{"formula": "amorphous SiO2 with 4.1 OH per nm²", "case": "reaction [C4H12NSi]* + Mo(PhEt)2 → [C4H12NSi]Mo(PhEt)* + PhEt (Mo(PhEt)2 = bis(ethylbenzene)molybdenum) at a full inhibitor layer of bis(dimethylamino)dimethylsilane (bound by SiMe2(NMe2)2 + H* → SiC4H12N* + C2H7N; 2.1 per nm²), 1.45 nm² cell, gas at 10 Pa", "xc": "transition-state theory on optB88-vdW//r2SCAN+rVV10", "remark": "not checked against measurements; from a constrained structure, not a true saddle; one patch of a glass that a learned potential made; the slab has a lower form; with estimated vibrations", "log10(net TOF / s⁻¹) at 150 °C, without competing reactions": -17.3, "log10(net TOF / s⁻¹) at 250 °C, without competing reactions": -13.8, "log10(net TOF / s⁻¹) at 350 °C, without competing reactions": -11.4}